With HSE, we obtain for CaInCl3 (space group R3m) a K0 of 21 GPa.